DFT results

hybrid DFT (HSE06) predicts that Al on Ti's site next to interstitial H in rutile TiO2 in P42/mnm (charge -1, spin 1/2, about C1 symmetry, nucleus: Ti with 6 O at 1.97 to 2.04 Å, with the most spin) (remark: hardly checked against measurements for such a metal; much of the isotropic part may be the PAW potential's error; the orbital term is left out, and may be large) has a principal titanium-47 hyperfine parameter closest to zero of 11.2 MHz, a principal titanium-47 hyperfine parameter of intermediate magnitude of 21.3 MHz, a ⁴⁷Ti principal hyperfine coupling constant (largest in magnitude) of 56.5 MHz and an a<sub>iso</sub>^core(⁴⁷Ti) of 48.1 MHz.

BEEF-vdW on rev-vdW-DF2 geometries predicts that an ordered monolayer of the alcohol C18H38O (R-OH → RO* + ½ H2, R = octadecyl) on bare Co(0001) surface (areal density 5.44 nm⁻², 2-molecule supercell) (remark: not checked against measurements; uncertain by about 0.2 μB) has a change in spin moment of the ferromagnetic slab upon adsorption of 0.0 μB per molecule.

r2SCAN+rVV10 predicts that a freestanding anatase (I41/amd) TiO<sub>2</sub> (101) slab with 6 cation layers (2×1 cell, bare, 1 Ce_Ti per 39 Å² cell, dopants in the middle layers) (remark: not checked against measurements) has a site-averaged cerium effective coordination number of 5.9, an average Ce–ligand distance in the first coordination shell of 2.164 angstrom, a ⟨q<sub>Bader</sub>⟩ of Ce of 2.39 e and an average change in bond vectors far from the dopants of 0.02 angstrom.

HISS gives an N vacancy with added F near the interface of h-BN on monolayer WSe<sub>2</sub> (1.9 Å into the h-BN from interface 1) (remark: one site in one model; a metastable level in HSE06; includes a wider rearrangement of the stack; the same calculation in HSE06 missed its lab check) an E(+2/+1) − E<sub>v</sub>, 1L-WSe<sub>2</sub> of 0.53 eV.